DFT results

Crystal; Space group; Functional; Calculated bandgap difference (lowest direct − fundamental, DD-RSH-CAM) [eV]
SnNb2O6; C2/c; DD-RSH-CAM with spin-orbit coupling; 0.15
orthorhombic Sr3As4; Fdd2; DD-RSH-CAM with spin-orbit coupling; 0.25